[rev-vdW-DF2] In4Se3S (space group P3m1): volume = 29.2 Å³ per atom
[DFT-PBE] Ba2SrZr2SnO9 (space group P3m1), -1% biaxial strain in the (0001) plane: energy relative to the unstrained cell = 2.872 meV/atom, mean in-plane stress, positive in tension = -2.923 GPa